First-principles data

r2SCAN+rVV10 run on freestanding (100)-oriented monoclinic Hf0.5Zr0.5O2 (P21/c) thin film with a thickness of 7 cation layers, Hf and Zr in alternate planes, bare (remark: the same calculation in HSE06 missed its lab check; the k-mesh can miss a band edge) finished: ionisation energy (from the bulk band edge, face with the higher vacuum level) = 7.82 eV, ionisation energy (from the bulk band edge, face with the lower vacuum level) = 7.60 eV
r2SCAN+rVV10 run on clean Cu(111), full inhibitor layer of methanethiol (bound by MeSH → CH3S* + ½ H2), 1.48 nm² cell, 6.1 molecules per nm² finished: diameter of the widest opening once the most weakly held molecule is removed = 2.9 Å, fraction of the surface covered by the molecules' van der Waals spheres = 0.96, diameter of the widest opening = 0.6 Å, mean height of the molecules' top atoms above the surface = 4.1 Å
PBE0-D3(BJ)//ωB97X-D3(BJ) run on the gas-phase dissociative electron attachment e⁻ + TiCl3Br → TiCl3 + Br⁻ (remark: not checked against measurements) finished: thermochemical threshold energy at 0 K = -0.12 eV
r2SCAN ΔSCF on r2SCAN+rVV10 geometries run on clean (010)-oriented NiSi surface (Pnma convention, b shorter than a and c), surface Si atom (bonded to 4 Ni, and to Cl and Ti of the adsorbate; level with the adsorbate-free surface's top heavy atom; one of 2 alike) beside reacted TiCl4 (split into Cl3Ti (on Ni and Si) and Cl (on Si)), coverage 0.89 per nm² (remark: its lab check passed, but had no case like this; the thin slab distorts; the surface is metastable, as it has a lower form; other products may be lower) finished: core-level Si 2p3/2 binding energy (from the Fermi level, calibrated to one measured line) = 99.88 eV, core-level Si 2p3/2 binding-energy shift (relative to the substrate's own line) = 0.32 eV, initial-state part of the Si 2p3/2 shift (relative to the substrate's own line) = 0.29 eV, final-state (screening) part of the Si 2p3/2 shift (relative to the substrate's own line) = 0.03 eV
r2SCAN+rVV10 run on OH/H-terminated Si(100)-(2×1) (one of each per dimer, all OH on the same side of the dimer row), F atom (in F4S, which has no bond to the surface; bonded to S; accepting an H bond from O; one of 2 alike) of reacted SF6 (split into F4S (with no bond to the surface) and 2 × F (on Si)), coverage 0.85 per nm² (remark: other products may be lower) finished: bond length F-S = 1.77 Å, hydrogen-bond length from H to its acceptor (accepted from O) = 1.77 Å, height above the adsorbate-free surface's top heavy atom = 0.5 Å
r2SCAN+rVV10 run on a-Al2O3, reaction Al-O + H2S → Al-SH + H-O of one molecule with one Al-O bond, at one 1.88 Å bond picked for a low transition state and for a low product, with the attacked Al bonded to 5 O, and the leaving O to 3 Al at angles of 94° and 131° to the bond (remark: a learned potential made the glass; other bonds change too; the attacked bond doesn't fully break; a higher saddle may lie on the way) finished: zero-point correction to the transition-state energy (relative to the free gas and the empty glass) = 0.03 eV
GGA-PBEsol run on wurtzite AlN co-doped with Zn (8.33% of cation sites) and Zr (8.33% of cation sites), (0001) film at +1% biaxial strain, one quasi-random Al40Zn4Zr4N48 cell (remark: not checked against measurements) finished: static permittivity perpendicular to c (at fixed strain) = 9.56, static permittivity along c (at fixed strain) = 12.96
rev-vdW-DF2//r2SCAN+rVV10 run on bare AlN(10-10), reaction Be (adatom) + Al (top layer) → Be (top layer) + Al (adatom) (an adatom's exchange into the top layer), 1.23 nm² cell (remark: not checked against measurements) finished: reaction energy = -0.76 eV
HSE06-D3(BJ)//r2SCAN+rVV10 run on bare AlN(10-10) surface, etch step *NH2 + *NH → *N + NH3(g) (NH3 forming from NH2 and a neighbouring NH; once the site has reacted with 3 HF), 0.93 nm² cell (remark: not checked against measurements; a better way to the gas may need less; the initial surface may have a lower form) finished: overall barrier (largest rise from any state to a later one, desorption included) = 5.01 eV
transition-state theory on r2SCAN+rVV10 run on amorphous Si3N4 surface with 4.3 NH2 nm⁻² and 4.3 NH nm⁻², reaction Mo(CO)6 → Mo(CO)5* + CO at a full inhibitor layer of butanoic acid (bound by nPrCOOH + NH2* → C4H7O2* + NH3; 4.3 per nm²), less one molecule per cell,, 1.16 nm² cell, gas at 10 Pa (remark: not checked against measurements; an unconfirmed saddle; its edge-sharing tetrahedra may be unusually reactive; one patch of a glass that a learned potential made; the separated products may be too high; the slab has a lower form; with estimated vibrations) finished: log10 of the net rate per site in s⁻¹, ignoring competing reactions (150 °C) = -13.8, log10 of the net rate per site in s⁻¹, ignoring competing reactions (250 °C) = -11.2, log10 of the net rate per site in s⁻¹, ignoring competing reactions (350 °C) = -9.4
r2SCAN + T-matrix and Boltzmann transport run on β-carborundum, Be_Si defect, charge -1, 1 unpaired electron, no free-carrier scattering, 1e20 defects/cm³ (remark: this method missed its lab check on dopants that give free carriers; leaves out scattering by the defect's spin or reorientation) finished: mean phonon-defect scattering rate from the mass change alone (2 THz) = 0.029 ns⁻¹, mean phonon-defect scattering rate from the mass change alone (3 THz) = 0.15 ns⁻¹, mean phonon-defect scattering rate from the mass change alone (4 THz) = 0.48 ns⁻¹, mean phonon-defect scattering rate from the mass change alone (6 THz) = 2.5 ns⁻¹, mean phonon-defect scattering rate from the mass change alone (8 THz) = 9.3 ns⁻¹, mean phonon-defect scattering rate from the mass change alone (12 THz) = 67 ns⁻¹
ωB97M-V with measured sublimation enthalpies run on reaction IrCp(CO)2(g) + 25/2 O3(g) → Ir(s) + 5 CO2(g) + 2 CO(g) + 25/2 O2(g) + 5/2 H2O(g) (remark: this method missed its lab check) finished: reaction enthalpy at 298 K = -50.38 eV